DFT results

Crystal & Functional & Interface separation energy [J m-2] & Shortest nearest-neighbour distance across the interface [Å] & Interfacial dipole [eV] \\
\hline
CdSe(100) (F-43m)/SrTiN2(001) (P4/nmm) interface & r2SCAN+rVV10 & 0.860 & 2.19 & 1.93 \\